{"compound": "wurtzite GaN", "space_group": "P63mc, no. 186", "system": "(Li_Ga + Li_i) complex, charge +1, spin 1, about Cs symmetry, nucleus: Ga with 4 N at 1.92 to 1.94 Å, 1.94 Å from the atom with the most spin, mean of 2 alike", "method": "DD-PBE0 on HSE06 geometries", "CQ(⁶⁹Ga) [MHz]": 13.6, "net spin within the atom's Voronoi cell [electrons]": -0.006}
{"compound": "SiO2(101) (α-cristobalite, 4.9 single silanols/nm²)", "system": "band of the Si-O stretch of OH bonded to Si (mixed with the bend of OH bonded to Si; motion of the slab's own bonds; the lower in wavenumber of 2 such; one mode per cell) at the reacting site after the step O-HfCl3* + iPrOH → O-HfCl2(OiPr)* + HCl (earlier: HfCl4 binds at O-H and loses Cl as HCl), 1.6 nm² cell", "method": "DFT (PBEsol)", "remark": "such values missed their lab check in r2SCAN+rVV10; another conformer than in r2SCAN+rVV10; the product may have lower forms", "harmonic frequency [cm^-1]": 917}
{"compound": "baddeleyite-type HfO2", "system": "(F_O + Ti_Hf) complex, charge +1, on the O site with 3 Hf at 2.04 to 2.14 Å, atom: Hf with 6 O at 2.03 to 2.21 Å and 1 F at 2.18 Å, 2.2 Å from the defect", "method": "r2SCAN ΔSCF", "remark": "such values missed their lab check, which had only other elements; the frozen core may make Hf's shifts 10 to 20% too large", "binding-energy shift of the Hf 4f photoemission peak from its position in the defect-free material [eV]": 0.51, "initial-state Hf 4f binding-energy shift with respect to the pristine crystal [eV]": 0.48, "final-state term of the Hf 4f CLS (referenced to the defect-free bulk) [eV]": 0.03}
{"compound": "bixbyite In2O3", "system": "(Mg_In + Si_In) complex, in its lowest form at each charge", "method": "DFT (r2SCAN)", "remark": "not checked against measurements", "lowest eigenvalue of the elastic dipole tensor in charge state 0 (positive for lattice expansion) [eV]": -16.8, "middle principal value of the elastic dipole tensor Pij at q = 0 (positive = expands the crystal) [eV]": -13.6, "P1 in the 0 charge state (elastic dipole principal values ordered P1 ≥ P2 ≥ P3, positive for dilatation of the crystal) [eV]": -9.3}
{"compound": "monoclinic ZrO2", "system": "(Al_Zr + F_O) complex, charge +1, spin 1/2, on the O site with 3 Zr at a mean 2.09 Å, about C1 symmetry, nucleus: Al with 5 O at 1.85 to 1.98 Å, part of the defect, 2.93 Å from the atom with the most spin", "method": "r2SCAN on HSE06 geometries", "remark": "a lower, rearranged state exists; the isotropic part lacks core polarization", "²⁷Al isotropic hyperfine coupling constant [MHz]": -4.65, "²⁷Al dipolar hyperfine coupling b (A∥ = a_iso + 2b) [MHz]": 0.45}
{"compound": "gaseous P(NH2)(OtBu)", "system": "name: amido(tert-butoxo)phosphorus", "method": "ωB97M-V//ωB97X-D3(BJ)", "remark": "not checked against measurements", "adiabatic electron affinity (EA_a) [eV]": 0.53}
{"compound": "reaction [Hf(OH)4(H2O)2] + C6H5NO2 ⇌ [Hf(C6H4NO2)(OH)3(H2O)2] + H2O in aqueous solution", "system": "ligand, in any protonation state: picolinate", "method": "r2SCAN-D4/SMD//B3LYP-D4 with 12 explicit outer waters", "remark": "not checked against measurements, and ωB97M-V/SMD's mean absolute error on binding constants is 2.5 log units", "decadic logarithm of Keq at 25 °C": 4.1}
{"compound": "gaseous VH(OEt)3", "system": "name: triethoxohydridovanadium", "method": "G0W0@ωB97X-D3(BJ)//ωB97X-D3(BJ)", "remark": "not checked against measurements", "binding energy of occupied level 19 counted down from the HOMO, degenerate levels counted once [eV]": 23.9, "binding energy of occupied level 20 counted down from the HOMO, degenerate levels counted once [eV]": 30.1}
{"compound": "reaction AlCpCl* → AlCl* + (Cp)* on Al/Ru-terminated RuAl(110)", "method": "RPBE//rev-vdW-DF2", "remark": "an adsorbate's ring lies on the surface, and has nearly left its metal", "reaction barrier measured from the adsorbed reactant [eV]": 0.13}
{"compound": "clean C54-TiSi2(001)", "system": "C atom (bonded to 3 H and N; C-N 1.45 Å; one of 4 alike) of intact adsorbed Sn(NMe2)4, coverage 0.64 per nm²", "method": "r2SCAN ΔSCF on r2SCAN+rVV10 geometries", "remark": "not checked against measurements; the thin slab distorts; the surface is metastable, as it has a lower form; partly dissociated, with a bond stretched by over 18%; at best metastable, as a reacted form is lower; the hole is probably overscreened in this small cell; a charge-transfer final state, so the main line may lie higher", "vacuum-referenced C 1s binding-energy shift (using the adsorbate-free surface work function) relative to C bonded to 3 H and N in gaseous Sn(NMe2)4 [eV]": -1.38, "final-state (screening) part of the C 1s shift (relative to C bonded to 3 H and N in gaseous Sn(NMe2)4, after adding the adsorbate-free surface's work function) [eV]": -1.50}
{"compound": "InAs", "space_group": "F-43m, no. 216", "system": "in shear on (001) along [100], other stresses relaxed", "method": "DFT (r2SCAN)", "length of the most stretched In–As bond at 0% shear strain [Å]": 2.646, "length of the most stretched In–As bond at 1.4% shear strain [Å]": 2.650, "length of the most stretched In–As bond at 3.5% shear strain [Å]": 2.657, "length of the most stretched In–As bond at 7% shear strain [Å]": 2.670, "length of the most stretched In–As bond at 10.5% shear strain [Å]": 2.685, "length of the most stretched In–As bond at 14% shear strain [Å]": 2.702}
{"compound": "NbAl3", "space_group": "I4/mmm, no. 139", "system": "point defect Sc_Nb, rich limits set by the pure elements or spontaneous vacancies, ignoring other compounds", "method": "PBEsol on r2SCAN geometries", "remark": "not checked against measurements", "heat of solution of bulk scandium at the Nb-rich limit [eV]": 0.44, "heat of solution of bulk scandium at the Al-rich limit [eV]": -1.25}
{"compound": "reaction PtO(Cp)* → Pt(Cp)* + O* on Pt(111)", "method": "harmonic transition-state theory on optB88-vdW//rev-vdW-DF2", "remark": "the same calculation in rev-vdW-DF2 missed its lab check on barriers; an adsorbate's ring lies on the surface, and has nearly left its metal", "log10 of the forward rate coefficient in s⁻¹ at 200 °C": 10.3, "log10 of the forward rate coefficient in s⁻¹ at 300 °C": 10.9, "log10 of the forward rate coefficient in s⁻¹ at 400 °C": 11.3}
{"compound": "hydroxylated β-Ga2O3(010), with 5.8 terminal OH and 5.8 bridging OH per nm²", "system": "reaction O-H* + Sn(NMe2)4 → O-Sn(NMe2)3* + HNMe2 (first ligand exchange), 1.37 nm² cell", "method": "rev-vdW-DF2//r2SCAN+rVV10", "remark": "r2SCAN+rVV10 missed its lab check on barriers; a lower path may exist", "Ea (from the adsorbed state) [eV]": 0.18, "transition-state energy relative to the separated reactants [eV]": -1.16, "reverse energy barrier from the product state before desorption [eV]": 0.47}
{"compound": "the reaction Si3H8* + F* → SiH3SiH2SiH2* + HF* on Mo/Si-terminated tetragonal MoSi2(110)", "method": "harmonic transition-state theory on RPBE//rev-vdW-DF2", "remark": "an adsorbate has partly split", "200 °C forward rate constant per site at unit coverages, log10(k/s⁻¹)": 0.7, "300 °C forward rate constant per site at unit coverages, log10(k/s⁻¹)": 2.8, "400 °C forward rate constant per site at unit coverages, log10(k/s⁻¹)": 4.4}
{"compound": "one Pt atom on free-standing monolayer 1H-MoS2 with two S vacancies, one in each face and as close as they can be, at 2% biaxial tension", "method": "rev-vdW-DF2 on r2SCAN+rVV10 geometries", "remark": "the same calculation in r2SCAN+rVV10 missed its lab check", "depth of the deepest binding site below the free-atom energy (positive if bound) [eV]": 5.64, "most favourable site energy, adatom on the perfect sheet taken as zero [eV]": -2.41}
{"compound": "a-Al2O3 on a-InGaZn4O7", "system": "O vacancy with added N (charge -1; 0.9 Å into the amorphous InGaZn4O7 from the interface; nearest its centre are N at 0.0 Å, Al at 1.9 Å and Ga at 1.9 Å) in a stack", "method": "PBEsol on HSE06 geometries", "remark": "atoms' shifts narrowly missed their lab check; one small model of the interface", "defect-induced O 1s XPS binding energy shift in the initial-state approximation for the one atom of the lower-valued of 2 types located 3.4 Å from the center of the defect [eV]": -0.41, "initial-state O 1s core-electron binding energy shift (ΔCEBE) induced by the defect on one atom lying 3.4 Å from its centre, the higher in value of 2 classes at that radius [eV]": -0.18, "defect-induced initial-state ΔEB(O 1s) for one atom at a distance of 3.5 Å from the defect center [eV]": -0.11}
{"compound": "acac* + CH3OH* → Hacac* + CH3O* on Rh(100)", "system": "Hacac: acetylacetone (enol), acac: acetylacetonate", "method": "RPBE//rev-vdW-DF2", "remark": "not checked against measurements", "reaction energy at infinite separation of the adsorbed species [eV]": -0.12}
{"compound": "amorphous In-Ga-Zn-O (In:Ga:Zn = 1:3:6)", "system": "Zn atom (bonded to 4 O; 3.61 Å from the defect) at an O vacancy (charge 0; the missing O was bonded to 1 Ga and 2 Zn; nearest metals Zn at 1.3 Å, Ga at 1.6 Å, Ga at 2.8 Å, Zn at 2.9 Å and Zn at 3.4 Å)", "method": "DFT (r2SCAN)", "remark": "such values missed their lab check; a learned potential made the glass", "⁶⁷Zn quadrupole coupling constant (C_Q) [MHz]": -13.6, "quadrupole asymmetry parameter η": 0.48}
{"compound": "IrSi", "space_group": "Pnma, no. 62", "system": "P bound to the Si vacancy, P next to 6 Ir and 2 Si, including the vacancy's formation, P taken from P2 gas, removed Si referred to the pure element", "method": "r2SCAN+rVV10 on rescaled r2SCAN geometries", "remark": "not checked against measurements", "dissolution energy neglecting zero-point vibrations [eV]": -0.82, "ZPE-corrected solution energy (ZPE from r2SCAN) [eV]": -0.78}
{"compound": "reaction Al(C2H5)(hfac)* → Al(hfac)* + C2H5* on Al/Cu-terminated η2-CuAl(001) (axes b < c < a)", "system": "hfac: hexafluoroacetylacetonate", "method": "rev-vdW-DF2", "remark": "this method missed its lab check", "reaction barrier measured from the adsorbed reactant [eV]": 1.58}
{"compound": "HfZrO4", "space_group": "Pc", "system": "Al on Zr's site next to Ti on Hf's site, polar orthorhombic phase, Hf and Zr in alternate (001) planes, charge -2, spin 1/2, about C1 symmetry", "method": "PBEsol on HSE06 geometries", "total spin-up minus spin-down population of the Al atoms [electrons]": 0.00, "total spin-up minus spin-down population of the Hf atoms [electrons]": 0.03, "total spin-up minus spin-down population of the O atoms [electrons]": 0.11, "total spin-up minus spin-down population of the Ti atoms [electrons]": 0.79, "total spin-up minus spin-down population of the Zr atoms [electrons]": 0.07}
{"compound": "OsAl", "space_group": "Pm-3m, no. 221", "system": "unsupported (100) film with a thickness of 1.05 nm, made, 7 atomic layers, both faces Al-terminated, 300 K, current along [010]", "method": "PBEsol on rescaled r2SCAN geometries", "remark": "not checked against measurements", "G_ball/W [G₀/nm]": 12.5, "ballistic conductance normalised to cross-sectional area [×10¹⁵ S/m²]": 0.920, "specific ballistic conductance (G/A) divided by its bulk value": 0.727, "fraction of bulk conductivity at the same constant scattering time": 0.540}
{"compound": "amorphous Ga-Zn oxide (Ga:Zn = 1:1)", "system": "Ga atom (bonded to 4 O and 1 H; to 4 O without the defect; 1.86 Å from the defect) at an O vacancy holding one H (charge +1; as H on metal; the missing O was bonded to 2 Ga and 1 Zn; nearest metals Ga at 1.8 Å, Ga at 1.9 Å, Zn at 2.6 Å, Zn at 2.9 Å and Ga at 3.3 Å)", "method": "DFT (r2SCAN)", "remark": "not checked against measurements; a learned potential made the glass; without the cell's charged background, about 0.2 eV higher per unit of positive charge; with the core hole its sign may differ", "initial-state Ga 1s core-level binding energy shift relative to the Ga average in the defect-free film [eV]": 0.44, "ΔEB(Ga 1s, initial state) with respect to the same site in the defect-free cell [eV]": 0.31}